Computed values

reaction Ni(dmap)2(g) + 2 SiH4(g) → NiSi2(s) + 2 CH3CHCHN(CH3)CH3(g) + 3 H2(g) + 2 H2O(g), dmap: 1-dimethylamino-2-propoxide | RPBE//rev-vdW-DF2 (remark: this method missed its lab check, putting depositions too far uphill) | electronic reaction energy -1.97 eV | reaction free energy with each gas at 1 bar (200 °C) -5.14 eV | reaction free energy with each gas at 1 bar (300 °C) -5.77 eV | reaction free energy with each gas at 1 bar (400 °C) -6.41 eV
reaction CoCp(CO)2(g) + 2 SiH3CH3(g) → CoSi2(s) + 7/2 C2H2(g) + 2 CO(g) + 5 H2(g) | RPBE//rev-vdW-DF2 (remark: this method missed its lab check, putting depositions too far uphill) | electronic reaction energy 8.96 eV | reaction free energy with each gas at 1 bar (200 °C) 3.37 eV | reaction free energy with each gas at 1 bar (300 °C) 2.39 eV | reaction free energy with each gas at 1 bar (400 °C) 1.39 eV
reaction 19/3 AlI3(g) + 5 NiCl2(g) → Ni5Al3(s) + 10/3 AlCl3(g) + 19/2 I2(g) | r²SCAN+rVV10//rev-vdW-DF2 (remark: this method missed its lab check, putting depositions too far uphill) | electronic reaction energy -1.30 eV | reaction free energy with each gas at 1 bar (200 °C) -0.86 eV | reaction free energy with each gas at 1 bar (300 °C) -0.76 eV | reaction free energy with each gas at 1 bar (400 °C) -0.66 eV
reaction MoHCp(CO)3(g) + 1/12 (CH3)3CNH2(g) → Mo(s) + 5/3 CH2CHCCH(g) + 1/12 CH3CN(g) + 3/2 CO2(g) | r²SCAN+rVV10//rev-vdW-DF2 (remark: this method missed its lab check, putting depositions too far uphill) | electronic reaction energy 3.37 eV | reaction free energy with each gas at 1 bar (200 °C) 1.63 eV | reaction free energy with each gas at 1 bar (300 °C) 1.28 eV | reaction free energy with each gas at 1 bar (400 °C) 0.93 eV
reaction 2 Ru(tmm)(CO)3(g) + 3 SiH4(g) → Ru2Si3(s) + 4 C2H2(g) + 6 CO(g) + 8 H2(g), tmm: trimethylenemethane | optB88-vdW//rev-vdW-DF2 (remark: this method missed its lab check, putting depositions too far uphill) | electronic reaction energy 10.52 eV | reaction free energy with each gas at 1 bar (200 °C) 0.84 eV | reaction free energy with each gas at 1 bar (300 °C) -0.92 eV | reaction free energy with each gas at 1 bar (400 °C) -2.69 eV
reaction Ru(C2H5)Cp(CO)2(g) + 16 H2O(g) → Ru(s) + 9 CO2(g) + 21 H2(g) | rev-vdW-DF2 (remark: this method missed its lab check, putting depositions too far uphill) | electronic reaction energy 6.65 eV | reaction free energy with each gas at 1 bar (200 °C) -3.50 eV | reaction free energy with each gas at 1 bar (300 °C) -4.85 eV | reaction free energy with each gas at 1 bar (400 °C) -6.25 eV
reaction 14 CuAl2(s) + Cu(P(CH3)3)(acac)(g) → 2/3 Al2O3(s) + 8/3 Al4C3(s) + 15 CuAl(s) + AlP(s) + 8 H2(g), acac: acetylacetonate | optB88-vdW//rev-vdW-DF2 (remark: this method missed its lab check, putting depositions too far uphill) | electronic reaction energy -11.58 eV | reaction free energy with each gas at 1 bar (200 °C) -15.81 eV | reaction free energy with each gas at 1 bar (300 °C) -16.31 eV | reaction free energy with each gas at 1 bar (400 °C) -16.83 eV
the reaction Ru(acac)3(g) + Al(CH3)3(g) → RuAl(s) + Hacac(g) + 3/2 CH3CCC(CH3)O(g) + CH3CHO(g) + 3/2 CO(g) + 1/2 H2(g) + 2 CH4(g), Hacac: acetylacetone (enol), acac: acetylacetonate | optB88-vdW//rev-vdW-DF2 (remark: this method missed its lab check, putting depositions too far uphill) | electronic reaction energy 3.13 eV | reaction free energy with each gas at 1 bar (200 °C) -1.38 eV | reaction free energy with each gas at 1 bar (300 °C) -2.23 eV | reaction free energy with each gas at 1 bar (400 °C) -3.07 eV
reaction 2 NiCp2(g) + SiH3CH3(g) → Ni2Si(s) + 4 CpH(g) + 1/2 C2H4(g) | optB88-vdW//rev-vdW-DF2 (remark: this method missed its lab check, putting depositions too far uphill) | electronic reaction energy -2.51 eV | reaction free energy with each gas at 1 bar (200 °C) -3.39 eV | reaction free energy with each gas at 1 bar (300 °C) -3.60 eV | reaction free energy with each gas at 1 bar (400 °C) -3.79 eV
reaction Ru(C6H6)(chd)(g) + 1/2 Si2H6(g) → RuSi(s) + 2 C6H6(g) + 5/2 H2(g), chd: 1,3-cyclohexadiene | rev-vdW-DF2 (remark: this method missed its lab check, putting depositions too far uphill) | electronic reaction energy -2.49 eV | reaction free energy with each gas at 1 bar (200 °C) -4.51 eV | reaction free energy with each gas at 1 bar (300 °C) -4.88 eV | reaction free energy with each gas at 1 bar (400 °C) -5.24 eV
reaction Pt(CH3)2(CO)2(g) + 1/3 Si3H8(g) → PtSi(s) + 2 CO(g) + 4/3 H2(g) + 2 CH3(g) | rev-vdW-DF2 (remark: this method missed its lab check, putting depositions too far uphill) | electronic reaction energy 2.58 eV | reaction free energy with each gas at 1 bar (200 °C) -0.22 eV | reaction free energy with each gas at 1 bar (300 °C) -0.73 eV | reaction free energy with each gas at 1 bar (400 °C) -1.23 eV
reaction TiCpCl3(g) + 3 AlH3(N(CH3)3)(g) → TiAl(s) + AlCp(g) + AlCl3(g) + 3 N(CH3)3(g) + 9/2 H2(g) | rev-vdW-DF2 (remark: this method missed its lab check, putting depositions too far uphill) | electronic reaction energy 1.81 eV | reaction free energy with each gas at 1 bar (200 °C) -1.71 eV | reaction free energy with each gas at 1 bar (300 °C) -2.38 eV | reaction free energy with each gas at 1 bar (400 °C) -3.05 eV
the reaction IrF6(g) + 3 CH3CH2OH(g) → Ir(s) + 3 CH3CHO(g) + 6 HF(g) | r²SCAN+rVV10//rev-vdW-DF2 (remark: this method missed its lab check, putting depositions too far uphill) | electronic reaction energy -2.82 eV | reaction free energy with each gas at 1 bar (200 °C) -6.75 eV | reaction free energy with each gas at 1 bar (300 °C) -7.48 eV | reaction free energy with each gas at 1 bar (400 °C) -8.21 eV
reaction 5 TiSi(s) + Si2Cl6(g) → 7/2 TiSi2(s) + 3/2 TiCl4(g) | RPBE//rev-vdW-DF2 (remark: this method missed its lab check, putting depositions too far uphill) | electronic reaction energy -1.03 eV | reaction free energy with each gas at 1 bar (200 °C) -1.54 eV | reaction free energy with each gas at 1 bar (300 °C) -1.64 eV | reaction free energy with each gas at 1 bar (400 °C) -1.73 eV
reaction Al(N(CH3)2)3(g) + Ir(CH2CHCH2)(CO)3(g) → IrAl(s) + 3 CH3NCH2(g) + 3/2 C2H4(g) + 3 CO(g) + H2(g) | RPBE//rev-vdW-DF2 (remark: this method missed its lab check, putting depositions too far uphill) | electronic reaction energy 3.53 eV | reaction free energy with each gas at 1 bar (200 °C) -1.70 eV | reaction free energy with each gas at 1 bar (300 °C) -2.65 eV | reaction free energy with each gas at 1 bar (400 °C) -3.59 eV
reaction Rh(acac)(cod)(g) + 63/4 O2(g) → Rh(s) + 11 CO2(g) + 2 CO(g) + 19/2 H2O(g), acac: acetylacetonate, cod: 1,5-cyclooctadiene | RPBE//rev-vdW-DF2 (remark: this method missed its lab check, putting depositions too far uphill) | electronic reaction energy -62.39 eV | reaction free energy with each gas at 1 bar (200 °C) -66.24 eV | reaction free energy with each gas at 1 bar (300 °C) -67.07 eV | reaction free energy with each gas at 1 bar (400 °C) -67.91 eV